Computed values

We ran RPBE//rev-vdW-DF2 on the reaction Mo((CH3)3CNH)((CH3)3CN)(NH)* + H* → Mo((CH3)3CN)(NH)* + (CH3)3CNH2* on Mo/N-terminated β-Mo2N(001) (remark: this method puts whole depositions too far uphill; the program warned about an electronic state) and found that its ΔE of reaction with adsorbates at infinite separation is -0.01 eV. We ran transition-state theory on RPBE//r²SCAN+rVV10 on the etch step (*Si)SiH2F + H2O(g) → *SiH + SiH2F(OH)(g) (H2O breaking the last Si-Si back bond) on Si(111), with one H on each top Si atom (1.15 nm² cell) (remark: r2SCAN+rVV10 missed its lab check on barriers) and found that its log10 reaction rate (s⁻¹ per free site, from gas, 1 Torr, 25 °C) is -19.2, its log10 reaction rate (s⁻¹ per free site, from gas, 1 Torr, 250 °C) is -10.1 and its log10 reaction rate (s⁻¹ per free site, from gas, 1 Torr, 600 °C) is -5.1. When C on N's site in wurtzite AlN (space group P63mc) (charge +2, spin 1/2, about Cs symmetry, nucleus: Al with 4 N at 1.88 to 1.91 Å, 4.96 Å from the atom with the most spin, mean of 2 alike) is calculated with HSE06 hybrid DFT (remark: this charge is never the stable one; the ground state is unsure), the e²qQ/h of ²⁷Al is -2.29 MHz, the nuclear quadrupole coupling asymmetry η is 0.89, the integrated spin magnetization in the atom's Voronoi volume is 0.004 electrons, the atomic s spin population ρs (PAW sphere) is 0.001 electrons, the spin-up minus spin-down p occupation in the atom's PAW sphere is 0.002 electrons and the atomic d spin population ρd (PAW sphere) is 0.001 electrons. We ran transition-state theory on HSE06-D3(BJ)//r²SCAN+rVV10 on the reaction C4H12NSi* + H2 → C4H13NSi + H* at a full inhibitor layer of bis(dimethylamino)dimethylsilane (bound by SiMe2(NMe2)2 + H* → SiC4H12N* + C2H7N; 3.1 per nm²) on a-Ta₂O₅ with an OH site density of 4.7 sites/nm² (1.27 nm² cell, gas at 10 Pa) (remark: r2SCAN+rVV10 missed its lab check on layers' densities and losses; from a constrained structure, not a true saddle; one patch of a glass that a learned potential made; the loss may only thin the layer; the slab has a lower form; with estimated vibrations) and found that its log10 of the site-normalised net rate (s⁻¹) at 150 °C, parallel reactions not considered is -25.8, its log10 of the site-normalised net rate (s⁻¹) at 250 °C, parallel reactions not considered is -20.1, its log10 of the site-normalised net rate (s⁻¹) at 350 °C, parallel reactions not considered is -16.3 and its log10 of the site-normalised net rate (s⁻¹) at 450 °C, parallel reactions not considered is -13.4. When one He atom in GeS₂ glass is calculated with rev-vdW-DF2 on r²SCAN+rVV10 geometries (remark: not checked against measurements; a learned potential made the glass), the insertion energy at the most favorable site (from the gas phase, negative when bound, median across 5 cells) is -0.04 eV. We ran ωB97X-D3(BJ) on gaseous InFCl (name: chlorofluoroindium) and found that its harmonic vibrational frequency of mode 1 of 3 (ascending order) is 109 cm^-1, its harmonic vibrational frequency of mode 2 of 3 (ascending order) is 355 cm^-1 and its harmonic vibrational frequency of mode 3 of 3 (ascending order) is 572 cm^-1. We ran r2SCAN meta-GGA on diffusion of the Ga_Si-V_Si complex in 4H-silicon carbide (space group P6₃mc) (path: the lowest for long-range travel within one plane, charge -1) (remark: a rival form or path lies close; the pair may not be bound; the supercell may bias an open shell's anisotropy; not checked against measurements) and found that its minimum eigenvalue of ΔPij = Pij(saddle) − ⟨Pij(ground state)⟩, averaged over orientations, P being the elastic dipole tensor (positive for expansion) is 5.4 eV, its intermediate principal value of the saddle-point elastic dipole tensor relative to the orientation-averaged ground state (positive = expansive) is 8.6 eV and its largest eigenvalue of ΔPij = Pij(saddle) − ⟨Pij(ground state)⟩ averaged over orientations (positive for lattice expansion) is 32.0 eV. When pivalic acid adsorbed on clean (100) surface of TiN (1.16 nm² cell, gas at 10 Pa) is calculated with transition-state theory on optB88-vdW//r²SCAN+rVV10 (remark: not checked against measurements), the log10 of the equilibrium fractional coverage of the molecular (non-dissociated) precursor state at 250 °C, ignoring its reactions is -1.7. When a Zn atom (bonded to 4 O; 2.62 Å from the defect) at an O vacancy holding two H (charge +2; as one H on metal and a hydroxyl; the missing O was bonded to 2 Ga and 1 Zn; nearest metals Ga at 1.8 Å, Zn at 1.9 Å, Ga at 2.0 Å, Ga at 3.2 Å and Ga at 3.4 Å) in amorphous In-Ga-Zn oxide (In:Ga:Zn = 1:1:4) is calculated with HSE06 on r²SCAN geometries (remark: such values missed their lab check; a learned potential made the glass), the ⁶⁷Zn C_Q is 19.7 MHz. We ran CCSD(T)//ωB97X-D3(BJ) on the gas-phase EI fragmentation SiH(CF₃) + e⁻ → [Si(CF₃)]⁺ (rearrangement ion) + H + 2e⁻ (remark: not checked against measurements) and found that its thermodynamic threshold energy at 0 K is 9.85 eV. When the Si–Rb pair (neutral atoms, isolated) (lowest electronic state found, positive if the Rb end is positive) is calculated with scalar-relativistic r²SCAN, the dipole moment with the atoms 0.2 Å apart is 1.69 D, the dipole moment with the atoms 0.25 Å apart is 1.09 D, the dipole moment with the atoms 0.3 Å apart is 0.73 D, the dipole moment with the atoms 0.35 Å apart is 0.87 D, the dipole moment with the atoms 0.4 Å apart is 1.22 D and the dipole moment with the atoms 0.45 Å apart is 1.46 D. We ran PBE0-D3(BJ)//ωB97X-D3(BJ) on the loss of F⁻ from RhF(OH) on gas-phase electron attachment to leave neutral Rh(OH) (remark: not checked against measurements) and found that its thermodynamic threshold energy at 0 K is 1.14 eV. When the reaction Si-O + H2O → Si-OH + H-O of one molecule with one Si-O bond in low-k organosilicate glass (SiCOH) with a 1:1 CH3:Si ratio (Si₂₂C₂₂O₃₃H₆₆ supercell) (lowest found in a search over such bonds) is calculated with r²SCAN+rVV10 (remark: barely checked against measurements; the glass is a bond-switching model; probably about 0.2 eV too low, to judge by coupled cluster on molecules), the transition-state energy relative to the gas-phase molecule and pristine glass is 0.97 eV. When the ligand transfer F* + HCOOH → HCOO* + HF, which hands HCOO to a top Al atom (originally bonded to 5 F) on α-AlF3(01-12) at its fivefold site (1.92 nm² cell) is calculated with HSE06-D3(BJ)//r²SCAN+rVV10 (remark: not checked against measurements), the pre-reaction adsorption energy, negative for a bound state is -2.02 eV, the overall reaction energy, separated reactants to separated products is -1.06 eV, the ΔE_rxn (separated reactants → adsorbed products, before desorption) is -1.86 eV and the desorption energy (E_des) of the gas-phase product is 0.81 eV. When [Ru(C₆H₅O₂)(H₂O)₄]2+ in water (octahedral, doublet, ligand bound by 1 phenolic O and 1 phenolic OH, protonated at coordinated phenolic O; ligand, in any protonation state: catecholate) is calculated with B3LYP-D4/C-PCM with no outer waters, the bond length from Ru to the ligand's phenolic O is 1.931 Å, the bond length from Ru to the ligand's phenolic OH is 2.095 Å, the length of the shortest Ru–OH₂ bond is 2.061 Å and the longest Ru–OH2 bond length is 2.106 Å. We ran PBE0-D3(BJ)/SMD//B3LYP-D4 on the aqueous WO₂(OH)-OWO₂OH + H₂O₂ reaction (W–O cleaved, etchant O–O bond preserved, WO₃ cluster model) (3 further explicit waters, etchant at 1 mol/L, a path on which the metal first binds the new group) (remark: this method missed its lab check; includes the metal's uptake of water; the metal may hold too few waters; forms with a further bridge, which can be much lower, were left out) and found that its free energy of the pre-reaction complex with respect to the isolated reactants at 25 °C is -27.0 kJ mol⁻¹, its Gibbs free energy change at 25 °C from the separated reactants to transition state 1 (W-O bond-forming step) is -2.7 kJ mol⁻¹, its free energy of intermediate 1 (bond not yet cleaved, new ligand other than water bound to the metal) at 25 °C with respect to the separated reactants is -17.9 kJ mol⁻¹, its ΔG of TS2 vs. separated reactants (H transfer, 25 °C) is 19.6 kJ mol⁻¹, its relative Gibbs energy ΔG of INT2 (bond uncleaved, incoming non-water group bound to the metal, 25 °C, separated reactants as zero) is 10.9 kJ mol⁻¹ and its TS3 free energy vs. free reactants (W-O bond rupture, 25 °C) is 24.6 kJ mol⁻¹. When polar orthorhombic (Pca21) Hf₀.₅Zr₀.₅O₂ with Ga on 6.25% of the cation sites and compensating vacancies on 1.56% of the O sites (clamped to the polar phase's (001) plane at -1% biaxial strain, in its own lowest orientation, one quasi-random Hf15Zr15Ga2O63 cell) is calculated with DFT-LDA (remark: not checked against measurements), the computed VBM–CBM gap (counting any defect levels) is 3.6 eV. We ran DFT (PBEsol) on As migration by the interstitial mechanism in wurtzite BeO (space group P63mc) (path: the lowest for long-range travel, charge -1) (remark: a rival form or path lies close; not checked against measurements) and found that its migration volume (positive if pressure raises the barrier) is 0.9 Å³, its dE_m/dε for in-plane biaxial strain, (001) plane (ε > 0 in tension) is -16 meV/%, its minimum strain derivative of the migration barrier over orientations, uniaxial stress along [100] (tensile strain positive) is -37 meV/% and its upper limit over orientations of the slope of hopping barrier versus tensile strain, uniaxial loading along [100] is 13 meV/%. We ran r2SCAN meta-GGA on an O atom (bonded to 3 In and 1 Zn; 2.56 Å from the defect) at an O vacancy (charge 0; the missing O was bonded to 2 In and 2 Zn; nearest metals In at 1.4 Å, Zn at 1.8 Å, In at 2.4 Å, Zn at 2.8 Å and In at 3.8 Å) in InGaZnO₄ in the amorphous phase (remark: such values missed their lab check; a learned potential made the glass) and found that its ¹⁷O QCC (C_Q) is 2.19 MHz and its asymmetry parameter of the nuclear quadrupole interaction is 0.09. When interstitial H next to interstitial H in rutile TiO2 (space group P42/mnm) (charge +1, spin 1/2, about C1 symmetry) is calculated with r²SCAN on HSE06 geometries (remark: this charge is never the stable one), the spin population summed over all H atoms is 0.00 electrons, the spin population summed over all O atoms is 0.01 electrons and the spin population summed over all Ti atoms is 0.99 electrons. We ran r²SCAN+rVV10 on the reaction O-H* + SiMe3(NC4H8) → O-SiMe3* + pyrrolidine (first ligand exchange) on amorphous SiO₂ surface bearing 4.1 OH groups per nm² (1.45 nm² cell) (remark: one patch of a glass that a learned potential made) and found that its length of the newly formed Si-O bond in the product is 1.68 Å. We ran r2SCAN meta-GGA on a Ga atom (bonded to 4 O at 1.80 to 1.91 Å) in Ga₂O₃ in the amorphous phase (defect-free, quenched sample 2) (remark: such values missed their lab check; a learned potential made the glass) and found that its NQCC C_Q for Ga-71 is -26.0 MHz and its asymmetry parameter of the nuclear quadrupole interaction is 0.42. We ran HSE06 hybrid DFT on Sc-site B (BSc) in cubic scandium oxide (on the 24d site with 6 O neighbours at a mean 2.12 Å) (remark: the host's gap may be too narrow) and found that its (0/−2) CTL above the VBM is 5.12 eV and its (0/−2) CTL below the CBM is 0.59 eV. When the bond scission of adsorbed AlHI that gives AlH* and I* on copper (111) is calculated with RPBE//rev-vdW-DF2 (remark: an adsorbate has partly split), the activation energy from the adsorbed reactant is 0.03 eV. We ran PBE0-D3(BJ)//ωB97X-D3(BJ) on the gas-phase dissociative electron attachment e⁻ + GeCl2(OMe) → GeCl(OMe)⁻ + Cl (remark: not checked against measurements) and found that its thermodynamic threshold energy at 0 K is 1.10 eV. We ran r²SCAN+rVV10 on MoCl5 adsorbed on a full inhibitor layer of isopropanol (bound by iPrOH + OH* → C3H7O* + H2O; 3.6 per nm²), less one molecule per cell, on a-Al₂O₃ with an OH site density of 7.2 sites/nm² (1.11 nm² cell) (remark: one patch of a glass that a learned potential made; the slab has a lower form) and found that its nearest-neighbor distance from the molecule's Cl to surface H is 2.44 Å, its nearest-neighbor distance from the molecule's Mo to surface O is 2.29 Å, its nearest-neighbor distance from the molecule's Cl to surface Al is 2.52 Å, its height of the precursor Mo atom above the topmost heavy atom of the undisturbed layer is -0.3 Å and its Bader charge of the adsorbate is -0.26 e. When a free-standing 0.39 nm thick (100) film of Pt (platinum) (space group Fm3̄m) (2 atomic layers) is calculated with RPBE on rescaled PBEsol geometries, the DOS at EF is 2.29 states/(eV atom). We ran harmonic transition-state theory on RPBE//rev-vdW-DF2 on the reaction Ni(CH₂CHCH)* → Ni* + CH₂CHCH* on Si-terminated NiSi₂(111) (remark: the saddle is mainly another motion than the bond's breaking) and found that its log10 k_fwd (s⁻¹) at 200 °C is 5.2, its log10 k_fwd (s⁻¹) at 300 °C is 6.6, its log10 k_fwd (s⁻¹) at 400 °C is 7.6 and its log10 of the site-normalized backward rate constant in s⁻¹ at unit coverages, 300 °C is 1.7. When an O atom (bonded to H and C; donating an H bond to O) of intact adsorbed hexafluoroacetylacetone (enol) on (111)-oriented CoSi₂ with a bare surface ending in the atomic planes Si, Co, Si (coverage 0.91 per nm²) is calculated with RPBE ΔSCF on r²SCAN+rVV10 geometries (remark: not checked against measurements), the core-level O 1s binding-energy shift (relative to O bonded to H and C in gaseous Hhfac, after adding the adsorbate-free surface's work function) is -3.04 eV. We ran HSE06 hybrid DFT on amorphous indium gallium zinc oxide (In:Ga:Zn = 2:1:3 in atomic ratio) with interstitial hydrogen (mean over 5 sites with 3 Zn around the hydroxyl's O) (remark: a learned potential made the glass; not checked against measurements) and found that its lowest barrier for a single proton hop to another O in the +1 charge state is 0.54 eV. We ran PBEsol ΔSCF on r²SCAN+rVV10 geometries on an N atom (bonded to 2 C and Ta; one of 2 alike) of intact adsorbed Ta(NMe2)5 on clean Ru(0001) surface (coverage 0.99 per nm²) (remark: not checked against measurements; at best metastable, as a reacted form is lower; the hole is probably overscreened in this small cell; a charge-transfer final state, so the main line may lie higher) and found that its core-level N 1s binding-energy shift (relative to N bonded to 2 C and Ta in gaseous Ta(NMe2)5, 1.44, 1.45 and 2.03 Å from its heavy neighbours, after adding the adsorbate-free surface's work function) is 0.24 eV. We ran optB88-vdW//r²SCAN+rVV10 on the reaction Mo(CO)6 → MoC6O6(NH2)* (in which the surface's Si-N bond parts, with what it took from the surface in brackets) at a full inhibitor layer of methanesulfonic acid (bound by MeSO3H + NH2* → CH3SO3* + NH3; 3.4 per nm²) on a-Si₃N₄ with 4.3 NH₂/nm² and 4.3 NH/nm² (1.16 nm² cell) (remark: not checked against measurements; an unconfirmed saddle; its edge-sharing tetrahedra may be unusually reactive; one patch of a glass that a learned potential made; the slab has a lower form) and found that its ETS relative to the separated reactants is 1.70 eV, its surface reaction barrier starting from the adsorbed state is 2.50 eV and its change in transition-state energy on inhibition, inhibited minus uninhibited, most favourable site on each surface is 0.80 eV.